Simulation summary

InAuNiSn (space group P3m1) was studied in DFT-LDA, where its density of states N(E) averaged over approximately EF ± 0.2 eV equals 0.490 states/eV per atom and its average Fermi velocity equals 7.758 10⁵ m/s.
tetragonal Li2TlAsS4 (space group I-42m, no. 121) was studied in MACE-MPA-0 (machine-learned potential) (remark: without LO-TO splitting), where its highest optical phonon frequency at Γ equals 353 cm-1.